First-principles data

trigonal NaLiHfF6 in P-31c / r²SCAN / Hf 5d electron count per atom (filled states): 1.4 / VBM-referenced center of mass of the occupied Hf 5d partial DOS: -2.12 eV / F 2p electron count per atom (filled states): 5.6 / VBM-referenced center of mass of the occupied F 2p partial DOS: -1.04 eV
monoclinic Sc3Zr8 in C2/m / r²SCAN / electronic DOS at the Fermi energy: 1.51 per eV per atom
tetragonal Rh4IrPt4 in I4/mmm / r²SCAN / heat of formation: 0.0 eV atom⁻¹
InUI6 in C2/m / HSE06 / calculated band gap: 0.2 eV
Rb3La2BiSe6 in C2/m / r²SCAN+rVV10 / m_h* (∥ b): 1.6 m_0 / hole effective mass m_h* at 3° from [100]: 1.6 m_0 / effective mass of holes at 3° to the ab-plane normal: 15 m_0
orthorhombic Ca2Nb2O7 in Cmc21 / r²SCAN / ΔE_hull: 22 meV/atom / E_coh per atom: 6.53 eV atom⁻¹ / volumetric mass density: 4.39 g/cm3; vs experiment: Ca2Nb2O7 (phase not stated): density = 4.39 g/cm³
IrBr3 in P-31m / r²SCAN+rVV10 / effective mass of electrons in the (001) plane: 1.9 m_0 / electron effective mass along the c axis: 0.91 m_0
trigonal EuMg2Sb2 in P-3m1 / r²SCAN+rVV10 / elastic modulus c11: 87.8 GPa / elastic modulus c12: 27.6 GPa / elastic modulus c13: 23.1 GPa / elastic modulus c33: 72.9 GPa / elastic modulus c44: 34.7 GPa / elastic modulus c14: 7.1 GPa
triclinic C16H32CoN6O14 in P-1 / r²SCAN+rVV10 / Co atomic magnetic moment μ(Co): 2.60 Bohr magnetons
tetragonal Ca2RhAg in P4/mmm / r²SCAN / reflectance at a wavelength of 450 nm: 62 % / reflectance at a wavelength of 550 nm: 65 % / reflectance at a wavelength of 633 nm: 72 % / reflectance at a wavelength of 650 nm: 73 %
tetragonal Ta2MoRh in P4/mmm / r²SCAN / heat of formation: -0.4 eV atom⁻¹
monoclinic La6FeAu2 in P21/c / r²SCAN / average volume of lanthanum atoms by Bader partitioning: 30.3 Å3 / average volume of iron atoms by Bader partitioning: 22.3 Å3 / average volume of gold atoms by Bader partitioning: 38.3 Å3
monoclinic Sc4Bi2SbAs in P2/m / r²SCAN+rVV10 / As 4p electron count per atom (filled states): 4.1 / As 4p-band center vs. E_F (occupied states): -2.94 eV
tetragonal Y4AgIn in P4/mmm / r²SCAN / real part of the dielectric constant at a wavelength of 633 nm: -1.1 / imaginary part of the relative permittivity at 633 nm: 14
cubic Hf3Ni3Bi4 in I-43d / r²SCAN / bulk elastic modulus: 118 GPa
tetragonal SrCu2F11 in I4/mcm / r²SCAN / minimum Cu–F interatomic distance: 1.75 Å / nearest-neighbour F–F distance: 1.80 Å / minimum Sr–F interatomic distance: 2.47 Å
triclinic NiCo5O12 in P-1 / r²SCAN+U+rVV10 / m_e*: 4.30 m_0
monoclinic UIBr6 in C2/m / r²SCAN+rVV10 / zz component of the I electric-field-gradient tensor in its principal axis system: 180 ×10²¹ V/m² / electric field gradient asymmetry η at the iodine nucleus: 0.01 / magnitude of the I quadrupole coupling constant: 2998 MHz / highest I NQR frequency: 900 MHz
orthorhombic SrSc2O4 in Cmcm / r²SCAN / elastic modulus c11: 319 GPa / elastic modulus c12: 75.5 GPa / elastic modulus c13: 73.9 GPa / elastic modulus c22: 259 GPa / elastic modulus c23: 127 GPa / elastic modulus c33: 262 GPa
monoclinic Na2WMoO6 in P21/c / r²SCAN+U / average Bader charge of Na: 0.89 e / average Bader charge of W: 3.18 e / average Bader charge of Mo: 2.45 e / average Bader charge of O: -1.24 e
LaCr2C2 in I4/mmm / r²SCAN / C 2p-band center vs. E_F (occupied states): -3.65 eV
orthorhombic RbNa2LiI4 in Cmcm / r²SCAN+rVV10 / calculated band gap: 4.4 eV
hexagonal LiGaGe in P63mc / r²SCAN / ratio of bulk modulus to shear modulus: 1.27 / longitudinal elastic wave velocity (v_l): 5.07 km s⁻¹ / transverse elastic wave velocity v_t: 3.15 km s⁻¹ / Debye-averaged speed of sound: 3.47 km s⁻¹ / characteristic Debye temperature Θ: 401 K / minimum lattice thermal conductivity κ_min: 0.95 W/m-K
Ca2CrVO7 in Cm / r²SCAN+U / valence band effective density of states N_v at 300 K: 8.9e+19 per cm³ / energy separation to the next valence band of the same spin: 1.81 eV / magnitude of the VBM offset between spin channels: 1.90 eV